## Ba4 La1 N4 Nd3 [I4mm]
GGA-PBEsol results
density of states within about 0.4 eV of the Fermi level: 1.848 states/eV per atom
spin polarisation near the Fermi level: 70.14 %
largest spin moment on one atom: 2.886 μB

## Ge2Sn3 [R3m]
LDA results
lowest optical phonon at the zone centre (negative if imaginary): 31.68 cm⁻¹